compound & symmetry & case & functional & remark & result \\
\hline
zinc oxide & - & Pt substitutional on Zn, charge +2, spin 1, about C3v symmetry, nucleus: O with 1 Pt at 2.01 Å and 3 Zn at 2.02 to 2.07 Å, 2.01 Å from the atom with the most spin, mean of 3 alike & DD-PBE0 on HSE06 geometries & the ground state is unsure & ¹⁷O Fermi contact term -27.2 MHz; ¹⁷O anisotropic HFCC A$_{aniso}$ (A∥ = A$_{iso}$ + 2A_aniso) 11.7 MHz; ¹⁷O nuclear quadrupole coupling e²Qq/h -5.77 MHz; spin density integrated over the atom's Voronoi cell 0.277 electrons \\
amorphous In-Ga-Zn-O (In:Ga:Zn = 4:2:3) & - & O atom (bonded to 1 In and 2 Ga at 1.84 to 2.09 Å), quenched structure 6, no defects & LAK on r2SCAN geometries & such values missed their lab check; a learned potential made the glass & ¹⁷O C_Q 4.87 MHz \\
HfRe2 & P63/mmc & r2SCAN structure & r2SCAN + SOC & - & v$_{F}$ (Fermi-surface average) 3.33 ×10⁵ m/s \\
Ni2ZnGe & Fm-3m & r2SCAN structure & r2SCAN + Boltzmann transport with a constant mean free path & not checked against measurements & orbital MR (B ⊥ I, Bλ = 100 T nm, three-axis average) 0.47 %; orbital MR (B ⊥ I, Bλ = 1000 T nm, three-axis average) 15 %; orbital Δρ/ρ (B ∥ I, three-axis average, Bℓ = 100 T nm) 0.13 %; orbital Δρ/ρ (B ∥ I, three-axis average, Bℓ = 1000 T nm) 5.5 % \\
gas-phase electron-impact dissociative ionization WF$_{2}$Cl$_{4}$ + e⁻ → F⁺ + WFCl$_{4}$ + 2e⁻ & - & - & PBE0-D3(BJ)//ωB97X-D3(BJ) & not checked against measurements & reaction threshold energy from thermochemistry at 0 K 21.29 eV \\
gallium zinc oxide (amorphous, 1 Ga per 2 Zn) & - & O atom (neighbours Ga at 1.93 Å (which has 3 O), Zn at 1.99 Å (4 O), Zn at 2.00 Å (4 O), Zn at 2.08 Å (3 O); 2.46 Å from the defect) at an O vacancy holding one H (charge 0; as H on metal; the missing O was bonded to 1 Ga and 3 Zn; nearest metals Zn at 1.7 Å, Zn at 1.9 Å, Zn at 2.3 Å, Ga at 2.7 Å and Zn at 3.3 Å) & r²SCAN & not checked against measurements; a learned potential made the glass; this form is never the stable one in HSE06 & contact hyperfine parameter for O-17 -69.0 MHz; principal ¹⁷O hyperfine coupling constant of smallest magnitude -57.6 MHz; oxygen-17 principal hyperfine parameter A of intermediate magnitude -58.2 MHz; ¹⁷O hyperfine principal value (largest in magnitude) -91.1 MHz \\
reaction Sc(Me-amd)2* + H* → Sc(Me-amd)* + HMe-amd* on Al/Sc-terminated Al3Sc(111) & - & HMe-amd: N,N'-dimethylacetamidine, Me-amd: N,N'-dimethylacetamidinate & harmonic transition-state theory on r2SCAN+rVV10//rev-vdW-DF2 & the same calculation in rev-vdW-DF2 missed its lab check on barriers & log10 of the forward rate constant in site⁻¹ s⁻¹ at 200 °C and unit coverages -11.3; log10 of the forward rate constant in site⁻¹ s⁻¹ at 300 °C and unit coverages -7.1; log10 of the forward rate constant in site⁻¹ s⁻¹ at 400 °C and unit coverages -4.2; log10 k$_{b}$ (s⁻¹ per site, unit coverages) at 300 °C 5.1 \\
Co substituting for Cu at the (101)[010] symmetric tilt grain boundary in θ-CuAl2 & - & 1.08 solute atoms per nm² & LAK + Landauer transport & the same calculation in r2SCAN missed its lab check on pure metals' clean boundaries; a lower structure of the clean boundary exists; may not be converged & segregation-induced change in GB specific resistance 0.062 fΩ m²; resistance–area product (RA) 0.739 fΩ m²; electron reflection coefficient R (mean) 41.4 %; area-normalized Landauer conductance 0.5607 ×10¹⁵ S/m² \\
β-phase Si$_{3}$N$_{4}$(0001) covered by 6.0 OH and 6.0 NH per nm² & - & reaction O-H* + Hf(MeCp)2Me(OMe) → O-Hf(MeCp)2Me* + MeOH (Hf(MeCp)2Me(OMe) = methoxo(methyl)bis(methylcyclopentadienyl)hafnium), in-plane cell area 1.50 nm² & rev-vdW-DF2//r2SCAN+rVV10 & r2SCAN+rVV10 missed its lab check on barriers; the slab has a lower form & E$_{TS}$ − E$_{IS}$, with the adsorbed state as initial state (IS) 0.80 eV; energy of the transition state with respect to the separated reactants -0.18 eV \\
CHNH$_{2}$ adsorbed on the (10-12) facet of NbSi$_{2}$ with Si as the terminating layer & - & - & rev-vdW-DF2 & the surface itself rearranges & nearest-neighbour C_ads–Si_surf distance 1.89 Å; nearest-neighbour C_ads–Nb_surf distance 2.50 Å; nearest-neighbour N_ads–Nb_surf distance 2.23 Å; C-H bond length of the adsorbed species 1.10 Å; C-N bond length of the adsorbed species 1.45 Å; maximum N-H bond length within the adsorbate 1.03 Å \\
an isolated pair of neutral V and I atoms & - & lowest electronic state found, head-on collision, by centre-of-mass energy & scalar-relativistic Hartree-Fock & not checked against measurements & minimum internuclear distance at a collision energy of 1 eV 2.058 Å; minimum internuclear distance at a collision energy of 3 eV 1.960 Å; minimum internuclear distance at a collision energy of 10 eV 1.741 Å; minimum internuclear distance at a collision energy of 30 eV 1.469 Å; minimum internuclear distance at a collision energy of 100 eV 1.152 Å; minimum internuclear distance at a collision energy of 300 eV 0.878 Å \\
the gas-phase dissociative electron attachment e⁻ + HfFCl3 → HfCl3 + F⁻ & - & - & r2SCAN-D4//ωB97X-D3(BJ) & not checked against measurements & reaction threshold energy from thermochemistry at 0 K 3.58 eV \\
I atom loss from gas-phase GaFI$_{2}$⁻ to give GaFI⁻ & - & - & ωB97M-V//ωB97X-D3(BJ) & not checked against measurements & dissociation energy D_0 1.67 eV \\
aqueous-phase [Ga(C$_{2}$H$_{7}$NO)(H$_{2}$O)$_{4}$]3+ & - & octahedral, singlet, ligand bound by 1 alcohol OH and 1 amine N, protonated at coordinated alcohol O; ligand, in any protonation state: ethanolamine & ωB97M-V/SMD//B3LYP-D4 with 12 explicit outer waters & - & net intrinsic atomic orbital charge of the outer-sphere water molecules 0.88 e \\
elementary step SiHI$_{2}$* + * → SiHI* + I* on TaSi$_{2}$(10-12) with Si termination & - & - & harmonic transition-state theory on rev-vdW-DF2 & this method missed its lab check on barriers; no saddle, as the path falls straight to the products & log10 k$_{f}$(200 °C) in s⁻¹ 11.2; log10 k$_{f}$(300 °C) in s⁻¹ 11.3; log10 k$_{f}$(400 °C) in s⁻¹ 11.4 \\
the gas-phase dissociation WO2(OiPr)2⁻ → WO(OiPr)2⁻ + O & - & - & ωB97M-V//ωB97X-D3(BJ) & not checked against measurements & dissociation energy D_0 7.27 eV \\
a free-standing (10-10) film of 4 cation layers cut from α (corundum, R-3c) Al2O3 & - & indexed on a 4.8 × 4.8 × 13.0 Å cell, bare & r2SCAN+rVV10 & not checked against measurements; the film left that phase as it relaxed, and what it became depends on the search & mean bond distance from surface O to its 2 nearest-neighbor cations 1.75 Å; mean QTAIM charge of surface O with 2 nearest-neighbour cations -1.63 e; mean bond distance from surface O to its 3 nearest-neighbor cations 1.85 Å; mean QTAIM charge of surface O with 3 nearest-neighbour cations -1.67 e \\
HfO$_{2}$(-111) (monoclinic, hydroxylated, 2.3 terminal OH nm⁻² + 2.3 bridging OH nm⁻²) & - & Cl atom (bonded to Ti; one of 2 alike) of intact adsorbed TiCl4, adsorbate coverage of 0.76 per nm² & HSE06 ΔSCF on r2SCAN+rVV10 geometries & its lab check passed, but had no case like this; a bond of the surface opens & Cl 2p3/2 XPS binding energy referred to the vacuum level of the surface before adsorption and calibrated to a single measured peak 203.74 eV \\
O vacancy near the interface of SiO$_{2}$ on both polar faces of 4H-SiC & - & 0.7 Å into the amorphous SiO2 from interface 2, the C face, (000-1), of 4H-SiC against SiO2, at a site bonded to 1 C + 1 Si, Fermi level at the VBM of 4H-SiC, against O2 molecules & HSE06 & one site in one model; not checked against measurements & defect formation energy in charge state +1 3.84 eV; defect formation energy in charge state 0 3.18 eV; defect formation energy in charge state -1 7.16 eV \\
Na atom inserted into amorphous Ta$_{3}$N$_{5}$ & - & q = +1 e, averaged over the simulation cells & RPA on r2SCAN's orbitals & not checked against measurements; a learned potential made the glass; from 1 of 2 cells & correction to the r2SCAN barrier for migrating 10 Å from the lowest-energy site -0.03 eV \\
Nb-doped Σ9 (221)[1-10] symmetric tilt grain boundary in bcc Mo & - & ground-state solute position, one solute per 0.89 nm² of boundary & r²SCAN & - & nearest Mo neighbor distance of the Nb solute 2.74 Å; net Bader charge of the Nb solute 0.83 e; Nb solute Voronoi volume 19.3 Å3 \\
F on O's site in amorphous In-Ga oxide (In:Ga = 2:1) & - & at an O site originally bonded to Ga at 1.86 Å, Ga at 1.94 Å, In at 2.26 Å & HISS & a learned potential made the glass; not checked against measurements; one site in one model & energy of the oxygen vacancy filling reaction with half a molecule of F$_{2}$ (defect charge 0 unfilled and +1 filled, Fermi level at the conduction band minimum, negative if favoured) -5.24 eV; energy of the oxygen vacancy filling reaction with half a molecule of F$_{2}$ (defect charge +2 unfilled and +1 filled, Fermi level at the conduction band minimum, negative if favoured) -4.01 eV \\
amorphous In-Ga-Zn-O (In:Ga:Zn = 1:4:1) & - & Zn atom (bonded to 5 O; 3.82 Å from the defect) at an O vacancy holding two H (charge +2; as one H on metal and a hydroxyl; the missing O was bonded to 3 Ga; nearest metals Ga at 1.8 Å, Ga at 2.4 Å, Ga at 2.8 Å, Ga at 2.9 Å and Ga at 3.1 Å) & r²SCAN & such values missed their lab check; a learned potential made the glass & ⁶⁷Zn NMR quadrupolar coupling parameter C_Q -5.8 MHz; asymmetry parameter of the nuclear quadrupole interaction 0.24 \\
wurtzite AlN with Ca on 16.7% of the cation sites and Ti on 16.7% of the cation sites & - & stress-free, one quasi-random Al32Ca8Ti8N48 cell & HSE06 & - & static dielectric tensor component ε$_{11}$ = ε$_{22}$ at constant strain (3 ∥ c) 9.97; κ$_{33}$ (static, fixed strain) 13.23 \\